First-principles data

- CaIr<sub>2</sub>Ga<sub>2</sub> in No. 129: r2SCAN meta-GGA ρ 10.32 g/cm³, decomposition energy ΔE<sub>d</sub> (compound minus competing phases) -29 meV/atom, atomization energy per atom 5.05 eV per atom, density of states at the Fermi level 0.32 per eV per atom